| Formula | Symmetry | Functional | Result |
|---|---|---|---|
| clinopyroxene Ge2MnNaO6 | - | r2SCAN+U | effective density of valence states at 300 K 1.8e+20 per cm³; distance to the next valence band of its spin 0.37 eV; distance to the valence top of the other spin 1.27 eV |
| AuCsSSe2 | C2/c, monoclinic | r2SCAN+rVV10 | energy above hull 30 meV/atom; cohesive energy 3.16 eV/atom; density 5.73 g/cm³; formation energy with spin-orbit coupling -0.539 eV/atom |
| Ca2Si5Sr2Zn3 | P-6m2, hexagonal | r2SCAN | mean interband ε2 from 800 to 2500 nm 11 |
| K4GeO4 | P21/c | r2SCAN shifted to the HSE06 gap | onset of direct absorption at 1 per μm 5.03 eV; computed onset above band gap 0.51 eV; onset of direct absorption at 10 per μm 5.55 eV; direct absorption at 589 nm 0.00 per μm; efficiency of an ideal solar cell 0.5 μm thick by direct absorption 0.0 % |
| AgAu2Sn8 | C2/m, monoclinic | r2SCAN | electrons per atom (filled shells, Ag 4d) 9.8; band centre from the Fermi level (filled shells, Ag 4d) -5.38 eV; electrons per atom (filled shells, Au 5d) 9.6; band centre from the Fermi level (filled shells, Au 5d) -5.15 eV; electrons per atom (filled shells, Sn 5s) 1.7; band centre from the Fermi level (filled shells, Sn 5s) -6.81 eV |
| P2S7SmTl2 | C2/c, monoclinic | r2SCAN+rVV10 | distance to the next valence band 0.00 eV |
| AuHf4InN2 | P-6m2, hexagonal | r2SCAN | electrons per atom (filled shells, Hf 5d) 2.8; band centre from the Fermi level (filled shells, Hf 5d) -3.02 eV; electrons per atom (filled shells, Au 5d) 9.5; band centre from the Fermi level (filled shells, Au 5d) -4.87 eV; electrons per atom (filled shells, In 5s) 1.1; band centre from the Fermi level (filled shells, In 5s) -5.86 eV |
| Cr2O8TaZr | Cmmm, orthorhombic | r2SCAN+U | permittivity at 633 nm (ε1) 4.6; permittivity at 633 nm (ε2) 0.41 |
| SrIn6Ga2 | P4/mmm | r2SCAN | unscreened plasma energy of free electrons 5.94 eV; least unscreened plasma energy over polarisations 5.21 eV; lowest plasmon 11.47 eV; plasmonic quality −ε1/ε2 at 633 nm 1.1; sunlight absorbed by an opaque piece 21 %; daylight through a 10 nm film 14 % |
| LaSiTi | P4/nmm, tetragonal | r2SCAN | quadrupole coupling size (Ti) 2.76 MHz; highest NQR line (Ti) 0.536 MHz; field gradient Vzz (Si) 1.18 ×10²¹ V/m²; field gradient's asymmetry (Si) 0.13 |
| BaGaNaSe3 | Pnma, orthorhombic | r2SCAN+rVV10 shifted to the HSE06 gap | computed onset above band gap 0.30 eV; onset of direct absorption at 10 per μm 3.80 eV; direct absorption at 589 nm 0.00 per μm; efficiency of an ideal solar cell 0.5 μm thick by direct absorption 4.3 % |
| Fe2P-type Mn2P | P-62m | r2SCAN | elastic constant (C11) 238 GPa; elastic constant (C12) 62.0 GPa; elastic constant (C13) 61.8 GPa; elastic constant (C33) 171 GPa; elastic constant (C44) 101 GPa |